Compound, Space group, Case, Method, Remark, Result
Ca₂PdRh₃Ge₂P₂, "C2, No. 5", -, PBEsol+DMFT, -, largest lasting moment of a d shell in the paramagnet 0.085 μB; largest instantaneous moment of a d shell 1.170 μB; mass enhancement of the quasiparticles 1.065
AuAgCl₆, "P312, No. 149", under 1 GPa, PET-MAD-S 1.6+D3(BJ) (machine-learned potential), -, volume 22.6 Å³/atom
α-tantalum, -, "(111) in-plane biaxial strain of +1%, no out-of-plane cell relaxation", DFT-LDA, -, "density of states within about 0.2 eV of the Fermi level 1.339 states/eV per atom; mean Fermi velocity 6.076 10⁵ m/s; energy relative to the unstrained cell 5.178 meV/atom; mean in-plane stress, positive in tension 4.559 GPa"
IrSn, "R3̄m, No. 166", -, GGA-PBEsol, -, density of states within about 0.4 eV of the Fermi level 0.602 states/eV per atom; energy relative to the Cmcm structure 297.6 meV/atom
K₂NaUF₆, "Fm3̄m, No. 225", -, r²SCAN, doubtful, theoretical band gap 0.00 eV
YScPt₂, "P4/mmm, No. 123", -, r²SCAN, -, formation energy -1.30 eV/atom
Pd₃Cu₄, "Immm, No. 71", -, GGA-PBEsol, -, volume 12.8 Å³/atom
Sn2BO3Br, P321, on the lattice of Pb2BO3Br, DD-r²SCANH, -, theoretical smallest direct gap 4.339 eV